DFT results

Compound  System  Method  Remark  Result
Si(100)-2×1 saturated with coadsorbed OH and H (one pair per dimer, all OH on one side of the row)  reaction O-H* + O-GaMe2* → (O)2GaMe* + CH4 (later ligand exchange; following O-H* + GaMe3 → O-GaMe2* + CH4; the grafted Ga is bonded to one O and one OH of the surface), 1.18 nm² cell  HSE06-D3(BJ)//r2SCAN+rVV10  its k-points omit Γ, so the gap may be too wide  calculated electronic gap of the thin slab model with its surface states prior to the reaction step 1.96 eV; highest occupied level of the slab relative to the vacuum level before the reaction -5.13 eV; energy of the slab's lowest unoccupied state relative to the vacuum level before reaction -3.16 eV; calculated thin-slab band gap with surface states for the activated complex 1.97 eV; calculated energy gap of the reacted thin slab including surface states once any gaseous product has left 1.96 eV; top of the slab's occupied states referenced to vacuum after the step once any gaseous product has left -4.89 eV
Ge(100)-2×1 with the dangling bond of every dimer atom saturated by one H  etch step (*Ge)2(*GeH)Ge(NH2) + HCl(g) → (*Ge)2GeCl(NH2) + *GeH2 (HCl breaking the Ge-Ge dimer bond), 1.28 nm² cell  HSE06-D3(BJ)//r2SCAN+rVV10  its k-points omit Γ, so the gap may be too wide  calculated thin-slab bandgap (before the etch step, surface states included) 1.75 eV; highest occupied level of the slab relative to the vacuum level before reaction -4.94 eV; slab LUMO energy vs. vacuum before the reaction step -3.19 eV; calculated electronic band gap of the thin slab in the transition structure, with surface states included 1.77 eV; calculated electronic band gap of the product-adsorbed thin slab, with surface states included 1.86 eV
(0001) surface of β-Si3N4 covered with NH2 (6.0 nm⁻²) and NH (6.0 nm⁻²)  reaction N-Zr(NMe2)3* + NH3 + NH3 → N-Zr(NH2)(NMe2)2* + HNMe2 + NH3 (co-reactant's ligand exchange; following N-H* + Zr(NMe2)4 → N-Zr(NMe2)3* + HNMe2; the grafted Zr is bonded to one NH and one NH2 of the surface), 1.50 nm² cell  r2SCAN+rVV10  -  calculated electronic gap of the thin slab model with its surface states prior to the reaction step 3.29 eV; calculated thin-slab band gap with surface states for the activated complex 3.49 eV; calculated energy gap of the reacted thin slab including surface states once any gaseous product has left 3.59 eV
α-cristobalite SiO2(101) surface with a coverage of 4.9 F/nm²  etch step (*O)2SiF2 + CF3(g) → (*O)SiF2• + *OCF3 (CF3• breaking the Si-O back bond, from the O side; once the site has reacted with 1 HF), 1.63 nm² cell  HSE06-D3(BJ)//r2SCAN+rVV10  -  calculated thin-slab bandgap (before the etch step, surface states included) 8.18 eV; highest occupied level of the slab relative to the vacuum level before reaction -10.20 eV; slab LUMO energy vs. vacuum before the reaction step -2.02 eV
(10-10) face of GaN with one F adsorbed on each topmost Ga site and one H on each topmost N site  etch step *Ga + *NH + HF(g) + H2O(g) → *Ga-F + *NH-H + H2O(g) (HF splitting its H-F bond over Ga and NH, with H2O as the proton's relay), 0.99 nm² cell  HSE06-D3(BJ)//r2SCAN+rVV10  the product has a lower form  calculated thin-slab E_gap incl. surface states after reaction and desorption of any volatile product 3.86 eV; top of the slab's occupied states relative to vacuum at the end of the step, with any evolved gas removed -8.99 eV; vacuum-aligned lowest unoccupied level of the product slab, free of gaseous products -5.13 eV
α-Al2O3(1-102) hydroxylated to 4.1 terminal OH and 4.1 bridging OH per nm²  etch step *Al + *OH + HCl(g) → *Al-Cl + H2O(g) (HCl turning OH into H2O), 1.22 nm² cell  r2SCAN+rVV10  -  calculated thin-slab bandgap (before the etch step, surface states included) 5.19 eV; calculated thin-slab E_gap incl. surface states after reaction and desorption of any volatile product 4.94 eV
bare m-HfO2(-111)  reaction Si2H6 → SiH3* + SiH3* (dissociative adsorption), 1.31 nm² cell  HSE06-D3(BJ)//r2SCAN+rVV10  -  calculated electronic gap of the thin slab model with its surface states prior to the reaction step 5.62 eV; highest occupied level of the slab relative to the vacuum level before the reaction -7.55 eV; energy of the slab's lowest unoccupied state relative to the vacuum level before reaction -1.94 eV; calculated final-state thin-slab band gap (products adsorbed, surface states included) 3.83 eV
H-terminated Si0.5Ge0.5(100)-(2×1) with one H per dimer atom  etch step (*Ge)(*Si)(*SiH)GeF + HF(g) → (*Ge)(*SiH)GeF2 + *SiH (HF breaking the Ge-Si back bond), at the Ge that starts bonded to F at 1.77, Si at 2.40, Si at 2.46 and Ge at 2.44 Å, whose 2.40 Å bond breaks, 1.22 nm² cell  r2SCAN+rVV10  its k-points omit Γ, so the gap may be too wide; one random arrangement of the alloy  calculated thin-slab bandgap (before the etch step, surface states included) 1.65 eV; calculated electronic band gap of the thin slab in the transition structure, with surface states included 1.53 eV; calculated electronic band gap of the product-adsorbed thin slab, with surface states included 1.76 eV